Calculated properties

optB88-vdW//r²SCAN+rVV10 gives the reaction Ru(tmm)(CO)3 → Ru(tmm)(CO)2* + CO (Ru(tmm)(CO)3 = tricarbonyl(trimethylenemethane)ruthenium) at a full inhibitor layer of butanoic acid (bound by nPrCOOH + OH* → C4H7O2* + H2O; 3.4 per nm²) on amorphous SiO2 with 4.1 OH per nm² (1.45 nm² cell) (remark: not checked against measurements; one patch of a glass that a learned potential made; the slab has a lower form) an energy of the adsorbed products relative to the separated reactants of 0.88 eV.

hybrid DFT (HSE06) predicts that Zn on Ga's site next to Zn on Ga's site in InGaZnO4 (space group P2/m) (with its cations ordered, in its lowest form at each charge) (remark: not checked against measurements) has a trap level Et − Ev (+/0) of 0.05 eV, a pressure derivative of the (+1/0) level position above the valence-band maximum of -19 meV/GPa and a d[EC − ε(+1/0)]/dP of 42 meV/GPa.